{"compound": "tetragonal MgPd5Cd2", "space_group": "I4/mmm", "method": "DFT (r2SCAN)", "cell volume per atom [Å³ per atom]": 16.1}
{"compound": "trigonal Ga5Al3Te3Se5", "space_group": "P3m1", "system": "at 2 GPa", "method": "DFT (LDA)", "harmonic mean of the directional hole effective masses [m₀]": 0.202}
{"compound": "monoclinic C12Cl8N4S2", "space_group": "C2/m", "method": "vdW-DF-C09", "remark": "doubtful: it relaxed to a cell whose proportions differ from the given one's by over 8%", "calculated lowest direct band-gap energy E_dir [eV]": 0.079}
{"compound": "L21 PrAg2In", "method": "DFT (PBEsol)", "remark": "not the ground state", "DOS within ~0.2 eV of EF [states/eV per atom]": 2.491, "average Fermi velocity [10⁵ m/s]": 1.053, "spin polarization near the Fermi level [%]": 82.18, "G_VRH [GPa]": 23.93, "Young's modulus (Voigt–Reuss–Hill average) [GPa]": 65.08, "C11 [GPa]": 98.56}